First-principles data

ωB97M-V//PBE0-D3(BJ) predicts that the gas-phase reaction SeCl(SMe) → SeCl + SMe (remark: not checked against measurements) has a bond dissociation enthalpy at 298 K of 232.8 kJ/mol, a Gibbs energy of reaction at 298 K and 1 bar of 191 kJ/mol, a Gibbs energy of reaction at 500 K and 1 bar of 161 kJ/mol and a Gibbs energy of reaction at 700 K and 1 bar of 132 kJ/mol.
rev-vdW-DF2//r²SCAN+rVV10 gives the reaction Al(SCH3)* + F* + CH3SH(g) → Al(SCH3)2* + HF(g) at a top Al atom (originally bonded to 5 F) on 5-fold site of α-AlF3(01-12) (1.92 nm² supercell) (remark: not checked against measurements; a state may be metastable) a reaction energy of the ligand's uptake of 1.11 eV.
HSE06 on r²SCAN geometries predicts that a Zn atom (bonded to 5 O at 1.97 to 2.18 Å) in amorphous indium gallium zinc oxide with an atomic ratio of In:Ga:Zn = 2:2:1 (quenched, defect-free, sample ID 8) (remark: such values missed their lab check; a learned potential made the glass) has a quadrupole coupling C_Q of ⁶⁷Zn of 20.4 MHz.
r²SCAN+rVV10 gives a substrate-free Hf0.5Zr0.5O2 film 3 cation layers thick, cut parallel to the (001) plane of the monoclinic P21/c crystal (layered order with Hf and Zr each on every other plane, no surface passivation) (remark: not checked against measurements; it may have no barrier to the lower form; only metastable) a mean bond length in cation layer 1 (counted from the face with the higher vacuum level) of 2.062 Å, a mean bond length in cation layer 2 (counted from the face with the higher vacuum level) of 2.124 Å and a mean bond length in cation layer 3 (counted from the face with the higher vacuum level) of 2.060 Å.
transition-state theory on HSE06-D3(BJ)//r²SCAN+rVV10 predicts that methoxo(methyl)bis(methylcyclopentadienyl)hafnium adsorbed on amorphous MoO3 with 4.1 OH/nm² (model of the native oxide on Mo) (surface cell area 1.46 nm²) (remark: not checked against measurements; a lower, reacted state exists; an electron probably moves on adsorption; one patch of a glass that a learned potential made) has a Arrhenius activation energy of molecular desorption (250 °C) of 0.82 eV, a log10 of the rate constant of molecular desorption in s⁻¹ (150 °C) of 9.3, a log10 of the rate constant of molecular desorption in s⁻¹ (250 °C) of 11.2 and a log10 of the rate constant of molecular desorption in s⁻¹ (350 °C) of 12.5.
rev-vdW-DF2//r²SCAN+rVV10 predicts that initially bare Cu(110), after adsorbing 1.4 Br per nm² (0.72 nm² cell) (remark: r2SCAN+rVV10 missed its lab check on level shifts) has a work function of 5.09 eV and a change in work function from the unmodified surface of 0.37 eV.
CCSD(T)//ωB97X-D3(BJ) gives gaseous Ti(OH)3 (name: trihydroxotitanium) (remark: not checked against measurements) a vertical ionization energy of 7.61 eV, an adiabatic ionization energy of 7.37 eV, an adiabatic electron affinity of 0.30 eV and an anion vertical detachment energy of 1.06 eV.
RPBE//rev-vdW-DF2 predicts that C2H2 adsorbed on Si-terminated Mo5Si3(110) (remark: the same calculation in rev-vdW-DF2 missed its lab check) has an adsorption energy (negative if bound) of -2.07 eV and a formation energy (against CH4(g) and H2(g)) of 2.47 eV.
r²SCAN+rVV10 predicts that the ligand transfer F* + Sn(acac)2 → acac* + SnF(acac), which hands acac to a top Hf atom (originally bonded to 6 F) on (100) HfF4 (1.52 nm² supercell) has a length of the new O-Hf bond in the product of 2.09 Å.
r²SCAN+rVV10 predicts that one molecule of CO on freestanding holey graphene with one carbon hexagon removed and the 6 C atoms bordering the hole exchanged for O (translocation transition state) has a harmonic wavenumber of the guest with the sheet held still (highest mode) of 2207 cm-1, a harmonic wavenumber of the guest with the sheet held still (2nd highest mode) of 171 cm-1, a harmonic wavenumber of the guest with the sheet held still (3rd highest mode) of 165 cm-1, a harmonic wavenumber of the guest with the sheet held still (4th highest mode) of 138 cm-1 and a harmonic wavenumber of the guest with the sheet held still (5th highest mode) of 133 cm-1.
LAK on r²SCAN geometries predicts that an O atom (bonded to 3 In; 3.52 Å from the defect) at an O vacancy holding one H (charge +1; as H on metal; the missing O was bonded to 3 In; nearest metals In at 2.1 Å, In at 2.2 Å, In at 2.3 Å, In at 3.5 Å and In at 3.8 Å) in amorphous In-Ga-Zn oxide (In:Ga:Zn = 10:1:1) (remark: such values missed their lab check; a learned potential made the glass) has a quadrupole coupling C_Q of ¹⁷O of 4.81 MHz.
r²SCAN+rVV10 predicts that HfO2 (polar orthorhombic, Pca2_1) co-doped with La on 3.12% and Sc on 3.12% of cation sites, with charge-compensating vacancies on 1.56% of the O sublattice (unstressed, one Hf30LaScO63 special quasi-random structure, single-domain, long axis labelled 1, positive 3 along the polarization relative to the fluorite parent phase) (remark: not checked against measurements) has an elastic constant C11 of 390 GPa, an elastic constant C22 of 386 GPa, an elastic constant C33 of 386 GPa, an elastic constant C23 of 124 GPa, an elastic constant C13 of 116 GPa and an elastic constant C12 of 148 GPa.
transition-state theory on optB88-vdW//r²SCAN+rVV10 predicts that AlCl3 adsorbed on methylated a-SiO2 (SiOCH model) with 2.8 Si-CH3 and 1.4 OH per nm² (10 Pa gas pressure, 1.45 nm² cell) (remark: not checked against measurements; one patch of a glass that a learned potential made; the slab may have a lower form) has a log10 of the equilibrium fractional coverage by the intact molecule, ignoring reactions (250 °C) of -0.4.
PBE0-D3(BJ) predicts that the gas-phase reaction Mo(acac)3 + NH3 → Mo(NH2)(acac)2 + Hacac (acac: acetylacetonato) (remark: not checked against measurements) has a reaction enthalpy at 298 K of 150.8 kJ/mol and a reaction entropy at 298 K and 1 bar of 66 J/(mol K).
r2SCAN meta-GGA gives an O atom (bonded to 1 In, 1 Ga and 2 Zn; 3.72 Å from the defect) at an O vacancy holding one H (charge +1; as H on metal; the missing O was bonded to 1 In, 2 Ga and 1 Zn; nearest metals Ga at 2.0 Å, Ga at 2.2 Å, Zn at 2.2 Å, In at 2.6 Å and Ga at 2.9 Å) in amorphous indium gallium zinc oxide with an atomic ratio of In:Ga:Zn = 2:3:1 (remark: such values missed their lab check; a learned potential made the glass; includes a lasting rearrangement of the glass; the sign means little, as η is near 1) a quadrupole coupling C_Q of ¹⁷O of -2.71 MHz and a field-gradient asymmetry η of 0.91.
r²SCAN ΔSCF on HSE06 geometries gives a Si atom (bonded to 3 Si at 2.34 to 2.37 Å; 0.0 Å from the defect's centre; 0.4 Å into the Si from the interface) at a Si dangling bond (backed by three Si, a centre of the Pb family) (charge -1; 0.4 Å into the Si from the interface) in a stack of nitrided SiO2 on (110) silicon (remark: atoms' shifts narrowly missed their lab check; one small model of the interface; the frozen core made Si's shifts 12% too large in test molecules) a core-level Si 2p binding-energy shift (relative to the mean line inside the Si without the defect) of -1.55 eV.
optB88-vdW//rev-vdW-DF2 gives the reaction cyclo[CCCH2CH2CCCH2CH]* → CCH2CH2CCCH2CHC* on Ir(111) (remark: the same calculation in rev-vdW-DF2 missed its lab check) an activation barrier from the adsorbed reactant of 1.07 eV.
DD-PBE0 gives N_O in amorphous In-Ga-Zn-O (In:Ga:Zn = 3:1:2) (on a threefold-coordinated O site with In neighbors at 2.03, 2.05 and 2.08 Å in the pristine host) (remark: a learned potential made the glass; not checked against measurements, and a related check on crystals missed; a single hole may be bound too weakly; one site in one model) an effective correlation energy U of 1.55 eV.
HSE06 hybrid DFT gives a substitutional W impurity at the Cu site (WCu) in Cu2O (cuprous oxide) in Pn-3m, cubic a distance from the W atom to its nearest neighbour, O (charge +2) of 1.88 Å, a displacement of the W atom from the lattice site (charge +2) of 0.23 Å, a distance from the W atom to its nearest neighbour, O (charge +1) of 1.72 Å, a displacement of the W atom from the lattice site (charge +1) of 0.33 Å, a distance from the W atom to its nearest neighbour, O (charge 0) of 1.73 Å and a displacement of the W atom from the lattice site (charge 0) of 0.48 Å.
ωB97M(2)//PBE0-D3(BJ) predicts that the gas-phase reaction HfCl4(NH2Me) → HfCl4 + MeNH2 (remark: not checked against measurements) has a bond dissociation enthalpy at 298 K of 111.1 kJ/mol.
PBEsol ΔSCF on r²SCAN+rVV10 geometries gives a surface Zn atom (bonded to 3 O, and to Cl of the adsorbate; 1.3 Å below the adsorbate-free surface's top heavy atom) beside reacted AlMe2Cl (split into C2H6Al (on O) and Cl (on Zn)) on (0001) face of wurtzite-structure ZnO after hydroxylation, carrying 5.6 OH bridges per nm² (θ = 0.92 nm⁻²) (remark: its lab check passed, but had no case like this; the slab has an unscreened polarization field; the slab's own field lowers the top's lines by roughly 0.2 eV against the substrate's; other products may be lower) a core-level Zn 2p3/2 binding-energy shift (relative to the substrate's own line) of 0.37 eV.
transition-state theory on r²SCAN+rVV10 predicts that the reaction Ru(PhEt)(Et-chd) → Ru(PhEt)* + Et-chd* (Ru(PhEt)(Et-chd) = (1-ethyl-1,4-cyclohexadiene)(ethylbenzene)ruthenium) at a full inhibitor layer of 3-hexyne (bound by hexyne → C6H9* + ½ H2; 2.8 per nm²) on pristine (100) surface of TiN (10 Pa gas pressure, 1.78 nm² cell) (remark: not checked against measurements; from a constrained structure, not a true saddle; the final products' energy is unknown; with estimated vibrations) has a log10 of the net rate per site in s⁻¹, ignoring competing reactions (150 °C) of -39.7, a log10 of the net rate per site in s⁻¹, ignoring competing reactions (250 °C) of -32.4 and a log10 of the net rate per site in s⁻¹, ignoring competing reactions (350 °C) of -27.4.
harmonic transition-state theory on RPBE//rev-vdW-DF2 predicts that the surface reaction HCOO_ads → CO2_ads + H_ads on single-crystal Ru(10-15) has a log10 of the forward rate constant in s⁻¹ (200 °C) of 0.4, a log10 of the forward rate constant in s⁻¹ (300 °C) of 2.5, a log10 of the forward rate constant in s⁻¹ (400 °C) of 4.0 and a log10 of the backward rate constant in s⁻¹ (300 °C, per site at unit coverages) of 5.9.
scalar-relativistic PBE0 predicts that an isolated neutral Na–Au atom pair (lowest electronic state found, head-on collision, vs. center-of-mass energy) (remark: not checked against measurements) has a distance of closest approach (at 1 eV) of 1.848 Å, a distance of closest approach (at 3 eV) of 1.735 Å, a distance of closest approach (at 10 eV) of 1.526 Å, a distance of closest approach (at 30 eV) of 1.288 Å, a distance of closest approach (at 100 eV) of 1.013 Å and a distance of closest approach (at 300 eV) of 0.771 Å.